Simulation summary

r²SCAN run on amorphous Ga-Zn oxide (Ga:Zn = 1:5), O atom (bonded to 1 Ga and 3 Zn; 3.12 Å from the defect) at an O vacancy (charge +2; the missing O was bonded to 4 Zn; nearest metals Zn at 2.1 Å, Zn at 2.4 Å, Zn at 2.6 Å, Zn at 3.0 Å and Ga at 3.2 Å) (remark: such values missed their lab check; a learned potential made the glass; includes a lasting rearrangement of the glass) finished: ¹⁷O NMR quadrupolar coupling parameter C_Q = -2.22 MHz, EFG asymmetry parameter η = 0.57
PBEsol ΔSCF on r²SCAN+rVV10 geometries run on bare Rh(111), C atom (in CH3Al; bonded to 3 H and Al) of the adsorbed product of the step AlMe2* → AlMe* + Me* (earlier: AlMe3 monomer dissociates at its bond to Me), coverage 1.01 per nm² (remark: its lab check passed, but had no case like this; the product may have lower forms) finished: C 1s binding energy (referenced to the Fermi level, calibrated to one measured line) = 283.56 eV
PBEsol run on a-SiO₂ (4.1 OH/nm²), band of the Si-O stretch of OH bonded to Si (the lower in wavenumber of 2 such; one mode per cell) at the reacting site after the step O-H* + SiMe3(NMe2) → O-SiMe2(NMe2)* + CH4, in-plane cell area of 1.5 nm² (remark: not checked against measurements; one small patch, and a learned potential made the glass; the product may have lower forms; rough, from few k-points) finished: integrated IR absorption intensity per cell, summed over both in-plane polarisations = 160 km/mol
PBEsol run on iridium in #225, random distribution of Ag on the Ir sublattice, c = 5.8/100 per lattice site finished: N(E_F) = 0.93 states/(eV atom)
r²SCAN with half a core hole run on a-InGaO (In:Ga = 2:1), O atom (neighbours Ga at 1.84 Å (which has 4 O), In at 2.08 Å (5 O), In at 2.19 Å (5 O); 2.13 Å from the defect) at an O vacancy (charge +2; the missing O was bonded to 2 In and 1 Ga; nearest metals Ga at 2.0 Å, In at 2.3 Å, In at 2.6 Å, Ga at 2.9 Å and Ga at 3.7 Å) (remark: such values missed their lab check; a learned potential made the glass) finished: O K-edge onset energy relative to that of the same atom in the defect-free cell = -0.16 eV, centre-of-gravity shift of the O K-edge absorption spectrum with respect to the same atom in the defect-free cell = -0.46 eV
r²SCAN run on beta-Ga2O3 in C2/m, Ca on Ga's site next to a vacancy of O, on the O site with 3 Ga neighbours at a mean 1.91 Å and the Ga site with 6 O neighbours at a mean 2.00 Å, net spin 1 μB at charge 0 and 0 μB at charge -1, in a metastable form at charge -1 (remark: one charge is never the lowest (negative U); such values missed their lab check) finished: energy released on relaxing charge state 0 from the equilibrium geometry of charge state -1 to its own = 1.31 eV, Huang–Rhys factor in charge state 0, starting from the geometry of charge state -1 = 51, ħω_eff, charge state q = 0, along the 0/-1 configuration coordinate = 22 meV, energy released on relaxing charge state -1 from the equilibrium geometry of charge state 0 to its own = 1.06 eV, Huang–Rhys factor in charge state -1, starting from the geometry of charge state 0 = 40, ħω_eff, charge state q = -1, along the 0/-1 configuration coordinate = 21 meV
HSE06 (relaxed in HSE06) run on hydrogen interstitial (H_i) in amorphous In-Ge oxide with In:Ge = 5:1 (remark: a learned potential made the glass; the activation energy is too high, to judge by measurements on In-Ga-Zn oxides) finished: SD across samples of the long-range migration barrier (from the deepest site), charge +1 = 0.16 eV
r²SCAN+rVV10 run on I/Nb(110) with 3.3 I atoms nm⁻² adsorbed on the originally clean surface, reaction I(g) → I(surface), surface area of 0.92 nm² per cell (remark: this method missed its lab check) finished: average ΔE of reaction over the coverage range from zero to the present coverage = -4.29 eV
rev-vdW-DF2 run on the reaction SiHCl3* → SiHCl2* + Cl* on Si-terminated tetragonal WSi2(112) precovered with 8.0 Cl per nm², 1.24 nm² cell (remark: this method missed its lab check on clean surfaces' barriers; the surface itself rearranges; the layer rearranges into a lower form than its reference; the layer has a lower arrangement that the search missed; counts from the reactant's rearranged layer; the top may be too high, as its layer is in a higher form than the reactant's; may include a further rebuilding of the surface) finished: intrinsic activation energy of the surface step, from the adsorbed reactant = 3.68 eV
harmonic transition-state theory on rev-vdW-DF2 run on cleavage of adsorbed SiH₂SiH₂ into 2 surface-bound SiH₂ fragments on the Si-terminated (210) facet of HfSi (unit cell with b < c < a) (remark: this method missed its lab check on barriers) finished: log₁₀ of the forward rate constant k_f (s⁻¹) at 200 °C = 4.1, log₁₀ of the forward rate constant k_f (s⁻¹) at 300 °C = 5.7, log₁₀ of the forward rate constant k_f (s⁻¹) at 400 °C = 6.8, log10 of the site-normalized backward rate constant in s⁻¹ at unit coverages, 300 °C = 7.4
optB88-vdW on rev-vdW-DF2 geometries run on bare Ag(111), ordered monolayer of the phosphonic acid C6H6F9O3P (R-PO(OH)2 → RPO3H* + ½ H2, R = 1H,1H,2H,2H-perfluorohexyl) (remark: this kind of calculation missed its lab check) finished: surface coverage that minimizes the energy per molecule (out of 2.32, 2.78 and 3.47) = 3.47 molecules/nm²
r²SCAN run on bixbyite indium oxide in #206, defect pair of a substitutional hafnium impurity at the indium site and a substitutional magnesium impurity at the indium site, ground-state configuration in each charge state (remark: not checked against measurements) finished: algebraically smallest eigenvalue of P_ij, the elastic dipole tensor, in the 0 charge state (positive if the crystal expands) = -7.4 eV, second-largest principal component of the elastic dipole tensor for charge state 0 (positive if the defect expands the lattice) = -6.6 eV, largest principal value of the elastic dipole tensor in charge state 0 (positive for lattice expansion) = -6.3 eV